Simulation summary

compound & symmetry & case & theory & surface energy γ [J/m2] \\
\hline
Y$_{2}$CoZn & P4/mmm, #123 & (110) face, 9.6 Å thick film & DFT (PBEsol) & 1.2 \\
Ag3ZnIn8 & Pm-3m & (111) surface, 3.8 Å film & r²SCAN+D4 & 0.6 \\